DFT results

Compound & Symmetry & Functional & Bulk modulus [GPa] \\
\hline
MgHg2Zn3Te6 & P3m1 & DFT-PBEsol & 44 \\
MgHg2Se2Te & #36 & PET-OMat-S (machine-learned potential) & 39 \\
HfMoTi2S8 & #156 & rVV10 & 44 \\
BaSr3Sn4O12 & #123 & rigid-ion Morse (force field) & 155 \\
TaTiMo10 & #2 & DFT-PBEsol & 260 \\
MgRhPtAu & #47 & DFT-HSE06 & 169 \\
MgLaPt2P2 & #164 & DFT-PBEsol & 114 \\
B4PAs2Sb & Pmm2 & PET-MAD-S 1.6 (machine-learned potential) & 134 \\